a collision-limit estimate on CCSD(T)//PBE0-D3(BJ) with Lindemann falloff predicts that the gas-phase reaction Al(EtCp) → Al + EtCp (remark: not checked against measurements) has a log10 of an upper bound on the rate constant in s⁻¹ (300 °C, in 100 Pa of N2) of -17.1.
a collision-limit estimate on PBE0-D3(BJ) with Lindemann falloff gives the gas-phase reaction Ru(tmm)(CO)3 → Ru(CO)3 + tmm (tmm: trimethylenemethane) (remark: not checked against measurements; a species has a lower, rearranged form; the products need a change of spin) a log10 of an upper bound on the rate constant in s⁻¹ (300 °C, in 100 Pa of N2) of -17.0.
a collision-limit estimate on r²SCAN-D4//PBE0-D3(BJ) with Lindemann falloff predicts that the gas-phase reaction NiCl2 → NiCl + Cl (remark: not checked against measurements) has a log10 of an upper bound on the rate constant in s⁻¹ (300 °C, in 100 Pa of N2) of -26.0.
a collision-limit estimate on ωB97M(2)//PBE0-D3(BJ) with Lindemann falloff gives the gas-phase reaction SiH4 → SiH3 + H (remark: not checked against measurements) a log10 of an upper bound on the rate constant in s⁻¹ (300 °C, in 100 Pa of N2) of -21.4.
a collision-limit estimate on PBE0-D3(BJ) with Lindemann falloff predicts that the gas-phase reaction CH3CH2NHCH3 → CH3CH2NH + CH3 (remark: not checked against measurements) has a log10 of an upper bound on the rate constant in s⁻¹ (300 °C, in 100 Pa of N2) of -11.4.
a collision-limit estimate on PBE0-D3(BJ) with Lindemann falloff gives the gas-phase reaction ZrCp2Cl2 → ZrCpCl2 + Cp (remark: not checked against measurements) a log10 of an upper bound on the rate constant in s⁻¹ (300 °C, in 100 Pa of N2) of -11.8.
a collision-limit estimate on r²SCAN-D4//PBE0-D3(BJ) with Lindemann falloff gives the gas-phase reaction Sc(N(CH3)2)3 → Sc(N(CH3)2)2(CH3N) + CH3 (remark: not checked against measurements) a log10 of an upper bound on the rate constant in s⁻¹ (300 °C, in 100 Pa of N2) of -7.6.
a collision-limit estimate on CCSD(T)//PBE0-D3(BJ) with Lindemann falloff gives the gas-phase reaction Ru(EtCp)(dmpd) → Ru(dmpd) + EtCp (dmpd: 2,4-dimethylpentadienyl) (remark: not checked against measurements) a log10 of an upper bound on the rate constant in s⁻¹ (300 °C, in 100 Pa of N2) of -27.5.
a collision-limit estimate on PBE0-D3(BJ) with Lindemann falloff predicts that the gas-phase reaction SiH3N(CH3)2 → SiH3NCH3 + CH3 (remark: not checked against measurements) has a log10 of an upper bound on the rate constant in s⁻¹ (300 °C, in 100 Pa of N2) of -12.0.
a collision-limit estimate on ωB97M(2)//PBE0-D3(BJ) with Lindemann falloff gives the gas-phase reaction Al(CH3)ClF → AlClF + CH3 (remark: not checked against measurements) a log10 of an upper bound on the rate constant in s⁻¹ (300 °C, in 100 Pa of N2) of -14.8.
a collision-limit estimate on CCSD(T)//PBE0-D3(BJ) with Lindemann falloff gives the gas-phase reaction CH3CH(CH3)NCCH2 → CH3CHCH3 + CH2CN (remark: not checked against measurements) a log10 of an upper bound on the rate constant in s⁻¹ (300 °C, in 100 Pa of N2) of -0.7.
a collision-limit estimate on ωB97M(2)//PBE0-D3(BJ) with Lindemann falloff gives the gas-phase reaction MoO3 → MoO2 + O (remark: not checked against measurements) a log10 of an upper bound on the rate constant in s⁻¹ (300 °C, in 100 Pa of N2) of -39.5.
a collision-limit estimate on ωB97M-V//PBE0-D3(BJ) with Lindemann falloff gives the gas-phase reaction Ru(acac)2(CO)2 → Ru(acac)2(CO) + CO (acac: acetylacetonate) (remark: not checked against measurements) a log10 of an upper bound on the rate constant in s⁻¹ (300 °C, in 100 Pa of N2) of 3.8.
a collision-limit estimate on PBE0-D3(BJ) with Lindemann falloff predicts that the gas-phase reaction Al(CH3CH(CH2)CH3)2(dmap) → Al(CH3NCH2CH(CH3)O)(CH3CH(CH2)CH3)2 + CH3 (dmap: 1-dimethylamino-2-propoxide) (remark: not checked against measurements) has a log10 of an upper bound on the rate constant in s⁻¹ (300 °C, in 100 Pa of N2) of -8.0.
a collision-limit estimate on r²SCAN-D4//PBE0-D3(BJ) with Lindemann falloff predicts that the gas-phase reaction Al(iPr-amd)Cl2 → AlCl2 + iPr-amd (iPr-amd: N,N'-diisopropylacetamidinate) (remark: not checked against measurements) has a log10 of an upper bound on the rate constant in s⁻¹ (300 °C, in 100 Pa of N2) of -25.2.
a collision-limit estimate on r²SCAN-D4//PBE0-D3(BJ) with Lindemann falloff gives the gas-phase reaction Al(CH3O)I2 → Al(CH3O)I + I (remark: not checked against measurements) a log10 of an upper bound on the rate constant in s⁻¹ (300 °C, in 100 Pa of N2) of -12.6.